Computed values

an O vacancy near the interface of amorphous La2O3 on amorphous HfO2, 0.5 Å into the amorphous HfO2 from interface 1, at a site bonded to 2 Hf + 2 La
functional: r2SCAN meta-GGA
remark: one site in one model; one charge is only metastable; the glass itself may hold the carrier; the same calculation in HSE06 missed its lab check
trap energy E<sub>T</sub> − E<sub>V</sub> for the -1/-2 transition, with respect to the a-La<sub>2</sub>O<sub>3</sub> valence band: 3.75 eV

vacant O site with NH introduced, near the interface of amorphous La<sub>2</sub>O<sub>3</sub> on amorphous SiO<sub>2</sub>, 0.5 Å into the amorphous La2O3 from interface 1
functional: r2SCAN meta-GGA
remark: one site in one model; a metastable level in HSE06; the passivant doesn't stay bonded at the defect; includes a wider rearrangement of the stack; involves a charge at which the stack's own anions bond to each other; an unsure charge correction; its depth differs with its charge; the same calculation in HSE06 missed its lab check
trap energy E<sub>T</sub> − E<sub>V</sub> for the +5/+4 transition, with respect to the a-La<sub>2</sub>O<sub>3</sub> valence band: 1.17 eV